Co in fcc Cu (at the Σ3 (111)[1-10] coherent twin STGB) (Cu-site substitution, solute areal density 3.01 nm⁻²) was studied in LDA + Landauer transport (remark: the same calculation in r2SCAN missed its lab check on pure metals' clean boundaries; the solute hardly binds there; the solute's site lies off the boundary plane; the functionals differ widely on the added resistance; what a magnetic solute adds depends strongly on the functional; may not be converged), where its spin-up RA product equals 0.195 fΩ m² and its spin-down resistance-area product equals 0.978 fΩ m².